DFT results

When FeCo$_2$Si$_3$ (Cmmm, orthorhombic) is calculated with DFT-r2SCAN, the magnetization M is 0.36 μ_B/atom.
When Ca$_6$MgO$_7$ (R$\bar{3}$, rhombohedral) is calculated with DFT-r2SCAN, the magnetization M is 0.00 μ_B/atom.